First-principles data

TASK run on O vacancy with added Cl near the Al2O3/As-terminated In0.5Ga0.5As(001) interface, 1.0 Å into the amorphous Al2O3 from interface 1, the upper As-terminated (001) face of In0.5Ga0.5As against Al2O3 (remark: one site in one model; shallow levels aren't counted; the defect moves or rebonds away from this site; includes a wider rearrangement of the stack) finished: stable charge with the Fermi level at the VBM of In0.5Ga0.5As = 1 e, stable charge with the Fermi level at the CBM of In0.5Ga0.5As = -1 e
HSE06 run on bixbyite Sc2O3, oxygen-site nitrogen (N_O), net spin 1 μB at charge +4 and 2 μB at charge +3, in a metastable form at charge +3 (remark: it has rearranged away from the named sites; one charge is never the lowest (negative U); a lower electronic state was found; such barriers missed their lab check, and real ones can be far lower) finished: Marcus capture barrier (electron capture at charge +4) = 0.30 eV, classical capture barrier from the configuration-coordinate curves (hole capture at charge +3) = 1.15 eV, Marcus capture barrier (hole capture at charge +3) = 1.05 eV
r2SCAN run on amorphous InGaZnO_x (In/Ga/Zn molar ratio 10/1/1), O atom (bonded to 4 In; 3.47 Å from the defect) at interstitial H (charge -1; as H on metal; nearest metals In at 1.7 Å, Zn at 2.2 Å, Ga at 3.0 Å, In at 3.1 Å and In at 3.5 Å) (remark: such values missed their lab check; a learned potential made the glass; usually not the lowest form at this charge; includes a lasting rearrangement of the glass) finished: quadrupole coupling C_Q of ¹⁷O = 2.33 MHz, field-gradient asymmetry η = 0.78
r²SCAN+rVV10 run on amorphous organosilicate dielectric (SiCOH) averaging 0.33 methyl groups per silicon atom (simulated as Si30C10O55H30), reaction Si-CH3 + CH3OH → Si-OCH3 + CH4 of one molecule with one Si-CH3 bond, at one 1.83 Å bond picked for a low product, with the attacked Si bonded to 3 O and 1 C, and the leaving C to 3 H and 1 Si at angles of 110°, 111° and 112° to the bond, in the product (remark: the glass is a bond-switching model) finished: Bader charge of the attacked Si = 3.26 e, Bader charge of the molecule's O = -1.39 e